Compound; Symmetry; Functional; Result
RbLi2AgBr4; I-42m; r2SCAN+rVV10 shifted to the HSE06 gap; "ordinary-ray index of refraction at a wavelength of 589 nm 1.80; refractive index n_c at 589 nm 1.78"
SrLa2Te4; Cmcm; r2SCAN+rVV10 shifted to the HSE06 gap; "RI at 589 nm (along a) 3.18; refractive index along the b axis at 589 nm 3.17; refractive index n_c at 589 nm 3.08"
KAgClF; P6_3mc; r2SCAN+rVV10 shifted to the HSE06 gap; "ordinary-ray index of refraction at a wavelength of 589 nm 1.74; refractive index n_c at 589 nm 1.63"
RhI2Br; C2/m; r2SCAN+rVV10 shifted to the HSE06 gap; "refractive index at 38° from [001] at a wavelength of 589 nm 2.89; refractive index along the b axis at 589 nm 3.28; refractive index for 589 nm light polarised at an angle of 20° to the a-axis 3.40"
BaCuScSe3; P2_1/m; r2SCAN+rVV10 shifted to the HSE06 gap; "refractive index for 589 nm light polarised at an angle of 24° to the a-axis 2.80; refractive index along the b axis at 589 nm 2.97; refractive index at 42° from [001] at a wavelength of 589 nm 3.14"
CsKPbCl4; I4mm; r2SCAN shifted to the HSE06 gap+SOC; "ordinary-ray index of refraction at a wavelength of 589 nm 1.94; refractive index n_c at 589 nm 1.82"
LiScTeS4; Imma; r2SCAN shifted to the HSE06 gap; "RI at 589 nm (along a) 3.78; refractive index along the b axis at 589 nm 4.29; refractive index n_c at 589 nm 4.03"
ZnHfTeO6; P-31c; r2SCAN shifted to the HSE06 gap; "ordinary-ray index of refraction at a wavelength of 589 nm 2.06; refractive index n_c at 589 nm 1.93"
Tl2ZnCl2F2; C2/m; r2SCAN+rVV10 shifted to the HSE06 gap; "refractive index at 589 nm nearly normal to the ab plane 2.00; refractive index for 589 nm light polarised at an angle of 7° to the a-axis 2.04; refractive index along the b axis at 589 nm 2.05"
NaAg2PS4; I-42m; r2SCAN shifted to the HSE06 gap; "ordinary-ray index of refraction at a wavelength of 589 nm 2.42; refractive index n_c at 589 nm 2.41"
SrUO2(SeO3)2; P-1; r2SCAN shifted to the HSE06 gap; "refractive index at 25° from [001] at a wavelength of 589 nm 1.82; refractive index for 589 nm light polarised at an angle of 26° to the a-axis 1.87; principal refractive index at 589 nm (19° from b) 1.91"
Ba4OSe2S; Imma; r2SCAN+rVV10 shifted to the HSE06 gap; "RI at 589 nm (along a) 2.27; refractive index along the b axis at 589 nm 2.29; refractive index n_c at 589 nm 2.26"
LaY2TaO7; Cmcm; r2SCAN shifted to the HSE06 gap; "RI at 589 nm (along a) 2.06; refractive index along the b axis at 589 nm 2.05; refractive index n_c at 589 nm 2.01"
Li8CeSe6; R-3; r2SCAN shifted to the HSE06 gap; "ordinary-ray index of refraction at a wavelength of 589 nm 2.56; refractive index n_c at 589 nm 2.62"
MnPuI6; P-31m; r2SCAN+U+rVV10 shifted to the HSE06 gap; "ordinary-ray index of refraction at a wavelength of 589 nm 2.30; refractive index n_c at 589 nm 2.07"
ordered Ba2NI0.5Br0.5; R-3m; r2SCAN+rVV10 shifted to the HSE06 gap; "ordinary-ray index of refraction at a wavelength of 589 nm 2.44; refractive index n_c at 589 nm 2.46"
chalcopyrite-type AgFeS2; -; r2SCAN shifted to the HSE06 gap; "ordinary-ray index of refraction at a wavelength of 589 nm 4.14; refractive index n_c at 589 nm 4.37"
Cs3ZnH5; I4/mcm; r2SCAN shifted to the HSE06 gap; "ordinary-ray index of refraction at a wavelength of 589 nm 1.79; refractive index n_c at 589 nm 1.81"
K2Zn3RuF12; R-3m; r2SCAN shifted to the HSE06 gap; "ordinary-ray index of refraction at a wavelength of 589 nm 1.50; refractive index n_c at 589 nm 1.51"
Na3PmDy2Te6; C2/m; r2SCAN+rVV10 shifted to the HSE06 gap; "index of refraction at 589 nm for light polarized perpendicular to the ab-plane 2.76; refractive index along the b axis at 589 nm 3.08; RI at 589 nm (along a) 3.08"
C18H17N3O; P2_1; r2SCAN+rVV10 shifted to the HSE06 gap; "refractive index at 589 nm nearly normal to the bc plane 1.70; refractive index along the b axis at 589 nm 1.87; refractive index at 6° from [001] at a wavelength of 589 nm 2.03"
KMo(SO4)2; P-3; r2SCAN+U shifted to the HSE06 gap; "ordinary-ray index of refraction at a wavelength of 589 nm 1.70; refractive index n_c at 589 nm 1.72"
CaCuN; C2/c; r2SCAN shifted to the HSE06 gap; "refractive index at 44° from [001] at a wavelength of 589 nm 3.24; refractive index for 589 nm light polarised at an angle of 30° to the a-axis 3.35; refractive index along the b axis at 589 nm 3.58"
La2Se3; R-3c; r2SCAN+rVV10 shifted to the HSE06 gap; "ordinary-ray index of refraction at a wavelength of 589 nm 2.64; refractive index n_c at 589 nm 2.59"
SrNb2O3(PO4)2; R-3m; r2SCAN shifted to the HSE06 gap; "ordinary-ray index of refraction at a wavelength of 589 nm 1.99; refractive index n_c at 589 nm 1.94"
Y2Zr2S7; Imm2; r2SCAN shifted to the HSE06 gap; "RI at 589 nm (along a) 3.16; refractive index along the b axis at 589 nm 3.28; refractive index n_c at 589 nm 3.31"
SrPd(PO4)2; P-3; r2SCAN shifted to the HSE06 gap; "ordinary-ray index of refraction at a wavelength of 589 nm 2.17; refractive index n_c at 589 nm 2.31"
BiGa2AlS6; C2/c; r2SCAN shifted to the HSE06 gap; "refractive index at 589 nm nearly normal to the bc plane 2.70; refractive index along the b axis at 589 nm 2.73; refractive index at 7° from [001] at a wavelength of 589 nm 2.94"
Rb3NaCe2Se6; C2/m; r2SCAN+rVV10 shifted to the HSE06 gap; "index of refraction at 589 nm for light polarized perpendicular to the ab-plane 2.54; RI at 589 nm (along a) 3.18; refractive index along the b axis at 589 nm 3.19"
Ba6Bi3As; P2_1/c; r2SCAN shifted to the HSE06 gap+SOC; "refractive index along the b axis at 589 nm 3.21; refractive index for 589 nm light polarised at an angle of 8° to the a-axis 3.21; refractive index at 589 nm nearly normal to the ab plane 3.40"
C17H15CdNO6; C2/c; r2SCAN+rVV10 shifted to the HSE06 gap; "index of refraction at 589 nm for light polarized perpendicular to the ab-plane 1.56; RI at 589 nm (along a) 1.87; refractive index along the b axis at 589 nm 1.99"
K2PaBr6; P21/c; r2SCAN+rVV10 shifted to the HSE06 gap; "refractive index for 589 nm light polarised at an angle of 3° to the a-axis 1.75; refractive index along the b axis at 589 nm 1.75; refractive index at 589 nm nearly normal to the ab plane 1.76"